Calculations on a neutral argon interstitial in Y5Ru2Au in Fmmm (supercell size: 32 atoms, reference: pure elements) with MS1 (remark: doubtful: it includes the strain energy of another functional's geometry) yield a ΔE_f of 3.96 eV. Calculations on a neutral missing germanium atom (site 1 of 2) in Si4CGe3 in P-4m2 (supercell size: 64 atoms, reference: pure elements) with optB88-vdW (remark: doubtful: it includes the strain energy of another functional's geometry) yield a ΔE_f of 1.01 eV. Calculations on a neutral tungsten-on-selenium antisite defect (site 3 of 4) in Nb2WMoSe8 in P-6m2 (supercell size: 36 atoms, reference: pure elements) with r2SCAN+D3(BJ) yield a ΔE_f of 4.92 eV. Calculations on a neutral missing platinum atom in Sc3Pt2Zn9 in C2/m (supercell size: 28 atoms, reference: pure elements) with PET-MAD-S 1.6 (machine-learned potential) yield a ΔE_f of 2.57 eV. With LDA, we obtain for a neutral Li interstitial in K3CuC4N4 in R3c (24-atom cell, from the pure elements) (remark: doubtful: it includes the strain energy of another functional's geometry) a ΔE_f of 0.54 eV. Calculations on a neutral hydrogen interstitial in ordered Sn0.25Si0.25Ge0.5 in Amm2 (supercell size: 32 atoms, reference: pure elements) with PBEsol yield a ΔE_f of 1.03 eV. With PBEsol, we obtain for a neutral Ru vacancy (next to 3 Mo, 5 Ru and 4 W) in W3Mo3Ru7 in R3m (52-atom cell, from the pure elements) a ΔE_f of 1.09 eV. With HSE06, we obtain for a neutral Li interstitial in CsSnF2Br in Cm (35-atom cell, from the pure elements) (remark: doubtful: it includes the strain energy of another functional's geometry) a ΔE_f of -0.69 eV. With PBEsol, we obtain for a neutral missing iridium atom (next to 10 Ir and 2 Nb) in NbIr7 in Fm-3m (supercell size: 32 atoms, chemical potential limit: Nb-rich) (remark: doubtful) a ΔE_f of 2.16 eV. Calculations on a neutral aluminum-on-magnesium antisite defect in Mg2Pt4AlSi3 in P-4m2 (supercell size: 40 atoms, reference: pure elements) with LDA (remark: doubtful: it includes the strain energy of another functional's geometry) yield a ΔE_f of 1.04 eV. Calculations on the neutral zirconium self-interstitial in Zr8C4O in P-4m2 (supercell size: 26 atoms, reference: pure elements) with r2SCAN+rVV10 yield a ΔE_f of 5.23 eV. Calculations on the neutral chlorine self-interstitial in K3YCl6 in R-3 (supercell size: 30 atoms, reference: pure elements) with MS-B86bl (remark: doubtful: it includes the strain energy of another functional's geometry) yield a ΔE_f of 1.00 eV. With PET-OMat-S (machine-learned potential), we obtain for a neutral Ru vacancy (site 1 of 3) in WMoRu5Co in Amm2 (32-atom cell, from the pure elements) a ΔE_f of 2.53 eV. With LDA, we obtain for a neutral Ni vacancy (site 1 of 5) in Ni7Sn8 in P2/m (30-atom cell, Ni-rich) (remark: doubtful: it includes the strain energy of another functional's geometry) a ΔE_f of 0.51 eV. With HSE06, we obtain for a neutral missing arsenic atom (site 1 of 2) in Sc4As2SeS in P2/m (supercell size: 32 atoms, reference: pure elements) (remark: doubtful: it includes the strain energy of another functional's geometry) a ΔE_f of 3.81 eV. With HSE06, we obtain for a neutral missing antimony atom in YPb2SbO6 in C2/m (supercell size: 40 atoms, reference: pure elements) (remark: doubtful: it includes the strain energy of another functional's geometry) a ΔE_f of 11.30 eV.